First-principles data

* Cl2 F6 Os1 Rb1 (Pmmn, orthorhombic): r²SCAN+rVV10 largest magnetic moment from the spin density integrated over an atomic sphere 1.37 Bohr magnetons
* Ba1 O4 Si1 Zn1 (P63, hexagonal): r2SCAN meta-GGA hole effective mass in the ab plane 19 m0, hole mass parallel to the c-axis 4.2 m0
* Cu1 Pt3 Zn1 (C2/c, monoclinic): r2SCAN meta-GGA plasma energy 5.42 eV, RMS Fermi velocity 6.29 ×10⁵ m/s, bulk resistivity × electron mean free path 11.0 ×10⁻¹⁶ Ω m², minimum plasma frequency 4.06 eV, maximum plasma frequency 6.47 eV, ρλ product along the best axis 7.57 ×10⁻¹⁶ Ω m²
* Tb9Sb5O5 (P4/n): r2SCAN meta-GGA unscreened intraband plasma energy 2.30 eV, minimum principal-axis bare plasma energy ħω_p,min 1.08 eV, lowest plasmon energy ħω_pl 1.07 eV, transparency bandwidth above the plasmon resonance 0.00 eV, solar energy absorption of an opaque layer 66 %, luminous transmittance T_lum for a 10 nm thin film 45 %
* Cs2 Cu2 Sb2 Se5 (P-1, triclinic): r²SCAN+rVV10 conduction-band effective mass 1.20 m0
* RbRa2AtO6 (R-3): r2SCAN meta-GGA conduction-band effective mass 0.68 m0
* CrTa4S8 (P63/mmc): r2SCAN meta-GGA absolute value of the spin moment μS at the Cr site (SOC included) 2.75 Bohr magnetons
* Ag2 Ga2 Sc1 (R-3m, rhombohedral): r2SCAN meta-GGA width of the hyperbolic frequency range 0.00 eV, mean imaginary dielectric constant ε₂ due to interband transitions at wavelengths of 800 to 2500 nm 34
* Ba1 Mg8 Sr3 (R3m, rhombohedral): r2SCAN meta-GGA nearest-neighbour spacing d(Mg–Mg) 3.21 Å, Sr–Mg nearest-neighbor distance 3.76 Å, Ba–Mg nearest-neighbor distance 3.80 Å
* Pt4 Sb4 Ti3 (I-42m, tetragonal): r2SCAN meta-GGA E_f -0.88 eV per atom
* Ca2 Ga1 Ge3 Zn4 (P-4m2, tetragonal): r2SCAN meta-GGA Ca 3d partial density of states at the Fermi level per eV per Ca atom 0.16, Zn 3d partial density of states at the Fermi level per eV per Zn atom 0.011, Ga 4s partial density of states at the Fermi level per eV per Ga atom 0.087, Ga 4p partial density of states at the Fermi level per eV per Ga atom 0.26, Ge 4s partial density of states at the Fermi level per eV per Ge atom 0.023, Ge 4p partial density of states at the Fermi level per eV per Ge atom 0.26
* Au10 Ba1 Sr1 (Pmmm, orthorhombic): r2SCAN meta-GGA width of the hyperbolic frequency range 0.00 eV, mean imaginary dielectric constant ε₂ due to interband transitions at wavelengths of 800 to 2500 nm 17
* Ba12 In1 Pt5 (C2/m, monoclinic): r²SCAN+rVV10 Ba–Pt nearest-neighbor distance 3.11 Å, Ba–In nearest-neighbor distance 3.41 Å
* O2 Pa2 Se1 (P-3m1, trigonal): r2SCAN meta-GGA ρ × λ (worst axis) 31.0 ×10⁻¹⁶ Ω m²
* Br4 Ca1 Fr2 (I4/mmm, tetragonal): r²SCAN+rVV10 E_f -2.16 eV per atom
* Al2 Na7 Sb5 (P21/m, monoclinic), 121Sb Mössbauer parameters: r²SCAN+rVV10 site-averaged isomer shift δIS (rel. to InSb) 0.67 mm/s